4H-SiC, As_Si–Mg_Si, 4H polytype, charge 0, spin 1/2, on the quasi-cubic site of Si and the quasi-cubic site of Si, about C1 symmetry, nucleus: Si with 4 C at 1.85 to 1.89 Å, 1.85 Å from the atom with the most spin, the lower in isotropic coupling's size of 2 such by DD-PBE0 on HSE06 geometries (remark: the isotropic part lacks core polarization) -> Si-29 contact hyperfine constant 26.2 MHz, anisotropic HF interaction constant b for ²⁹Si (defined by A∥ = a + 2b) 0.50 MHz
diamond cubic Si in Fd-3m, interstitial Rh, charge +1, spin 1, about Td symmetry, nucleus: Si with 4 Si at 2.36 to 2.40 Å and 1 Rh at 2.75 Å, 2.75 Å from the atom with the most spin, mean of 6 alike by PBEsol on HSE06 geometries (remark: not a gapped ground state in this method; rough, as it's sensitive to the k-mesh; the isotropic part lacks core polarization) -> Si-29 contact hyperfine constant -2.00 MHz, anisotropic HF interaction constant b for ²⁹Si (defined by A∥ = a + 2b) -1.39 MHz
β-Si3N4, Cd_Si, charge 0, spin 1, about Cs symmetry, nucleus: Si with 4 N at 1.72 to 1.73 Å, 1.73 Å from the atom with the most spin by DD-PBE0 on HSE06 geometries (remark: the isotropic part lacks core polarization) -> Si-29 contact hyperfine constant 14.3 MHz, anisotropic HF interaction constant b for ²⁹Si (defined by A∥ = a + 2b) -0.16 MHz